First-principles data

Formula & Space group & System & Theory & Remark & Energy of formation [eV] \\
\hline
Cs2SrPb2Se4 & C2/m & neutral Cs interstitial, 27-atom cell, from the pure elements & r²SCAN+SOC & doubtful: it includes the strain energy of another functional's geometry & 0.45 \\
Al8PAs5Sb2 & Cm, no. 8 & neutral Al-site vacancy (site 4 of 8), relative to the pure elements, supercell of 32 atoms & PET-OMat-S (machine-learned potential) & - & 3.04 \\
CuTlSe & P4/nmm, no. 129 & neutral Se-on-Tl antisite, relative to the pure elements, supercell of 24 atoms & rev-vdW-DF2 & - & 0.50 \\
InLaOSe2 & Aem2, no. 39 & neutral La-site vacancy, relative to the pure elements, supercell of 30 atoms & hybrid DFT (HSE06) & doubtful: it includes the strain energy of another functional's geometry & 12.15 \\